First-principles data

[HSE06] WPt5Zn4 (101) surface (space group P4/mmm, no. 123), 5.5 Å film: electronic density of states near the Fermi level (within about 0.2 eV) = 0.324 states/eV per atom